Computed values

Formula; Space group; Theory; Calculated lowest direct band-gap energy E_dir [eV]
CaPdTe; F-43m, #216; GW (G₀W₀@r²SCAN); 0.497